1. Ga6InAs4Sb3 in P1, no. 1, neutral vacancy on the As sublattice (V_As) (site 4 of 4), 28-atom cell, from the pure elements: mBEEF (remark: doubtful: it includes the strain energy of another functional's geometry) energy of formation 2.87 eV
2. Zr2TiZn3, (101) film, about 12 Å thick ({310} on the underlying cubic axes), with Cd for the outermost Zn: r2SCAN (remark: doubtful: the cells may be in different spin or electronic states, so their differences needn't come from the stated change) DOS within ~0.2 eV of E_F 0.495 states/eV per atom